DFT results

Formula  Space group  System  Method  Volume [Å³/atom]
Pt2Au  I4/mmm  -  EAM (force field)  16
tetragonal CaSnN₂  P4/nmm  -  PET-MAD-S 1.6 (machine-learned potential)  16
tetragonal Cu₂ZnPbSe₄  I4̄  -  PBEsol  23
rhombohedral Ga₇P₂As₃Sb₂  R3m  -  r2SCAN  24
trigonal InAl₃SbAs₃  P3m1  -  HISS+SOC  25
tetragonal Na₂PbGeS₄  I4̄2m  -  PBEsol  24
monoclinic MgWSe₄  P2/c  -  vdW-DF2  26
tetragonal ScNaTe₂  P4̄2₁m  -  AM05  28
tetragonal Y₂GaSb₄  P4̄m2  -  WC  26
tetragonal Mg₂GeSiN₄  I4̄  -  PET-OMAD-S+D3(BJ) (machine-learned potential)  11
L12 FePd₃  -  under an applied pressure of 2.5 GPa  r2SCAN  14
orthorhombic ZrPb  Cmcm  -  HSE12s  24
tetragonal BaMg₄Ga₂Si  P4/mmm  -  HSE06  24
orthorhombic Ru₂CoAl₃  Cmmm  -  PBEsol  13
orthorhombic YBi₃O₄Se₂  Amm2  -  r2SCAN  18
tetragonal HfTiAg₂  P4mm  -  PET-MAD-S 1.6 (machine-learned potential)  18
tetragonal WRh₂Al₃  P4/mmm  -  PET-MAD-S 1.6 (machine-learned potential)  14
orthorhombic Rh₂Ni₂Mg₃In  Fmmm  -  r2SCAN  15
cubic TiRh₇  Fm3̄m  -  r2SCAN  14
orthorhombic Zr₂MgIn  Cmmm  -  r2SCAN  22
orthorhombic NaLi₅H₄At₂  C222  -  HSE06  16
rhombohedral CdGeBr₆  R3̄  -  r2SCAN  28
orthorhombic SnGe₂Si₅  Pmm2  (100) biaxial strain, ε = -3.6%  PET-OMat-S (machine-learned potential)  22
MgZr3Cu2NiAl2  Amm2  -  PBEsol  16
GaAl3As2Bi2  Cm  -  PBEsol+D3(BJ)  26
monoclinic Ba₂Ag₅BiSe₅S  Cm  -  r2SCAN  26
orthorhombic WRuCoNi  Pmmm  (001) biaxial strain, ε = +3%  r2SCAN+rVV10  13
Co2Pt8ZnCd  I4/mmm  at 10 GPa  MACE-MPA-0 (machine-learned potential)  14
tetragonal Ca₄MgAg  P4/mmm  -  LDA  29
TiGaSi  Cmcm  -  PBEsol  15
tetragonal Cu₂MgGeTe₄  I4̄2m  -  PET-OMat-S+D3(BJ) (machine-learned potential)  28
YTi2N3  P-3m1  -  PET-OMat-S (machine-learned potential)  11